First-principles data

With HSE06, we obtain for Cs2AgAuTiS4 in C222 (at 1 GPa) a computed smallest direct gap of 2.821 eV.
Calculations on MgHfN2 in R-3m with HSE06 yield a computed smallest direct gap of 3.499 eV.
With r²SCAN+SOC, we obtain for NaGaSSe in I212121 a computed smallest direct gap of 2.801 eV.
Calculations on wurtzite ZnO in P63mc ((10-10) plane strained biaxially by -3%) with DD-PBE0 yield a computed smallest direct gap of 2.962 eV. When unstrained ZnO (P63mc) is measured, the band gap is 3.2 eV (bulk).